Within LDA, monoclinic AlGa3N4 [C2/m] (on the lattice of Sc3AlN4) is found to have a calculated energy gap of 0.3 eV. When Al0.25Ga0.75N (alloy) is measured, the optical gap is 4.2 eV (film, nanostructure, 10 K, approximate absorption edge, waveguide layer in GaN quantum dot heterostructure, photoluminescence excitation).